DFT results

Compound; Symmetry; System; Theory; PCE under the lamp [%]; PV cell open circuit voltage under lamp irradiation [V]; J_sc/P_in under the lamp [mA/W]; FF (lamp illumination) [%]
In12P10S3; R3, no. 146; light: lamp, lifetime: 1, gap: G0W0, bands: semilocal; a photovoltaic cell's simulation (drift-diffusion, with G0W0's gap and AMSET on r²SCAN's bands); 25.8; 0.72; 472; 76